[RPBE//r2SCAN+rVV10] Au(100) + 8.9 Br/nm² (adsorbed on the bare surface), removal of one surface atom as AuBr3(g), 1.34 nm² cell (remark: not checked against measurements; a rebuilt layer, which a real surface needn't reach; an upper bound): energy cost of removal at the easiest site found, with any ligands abstracted from the surface = 0.41 eV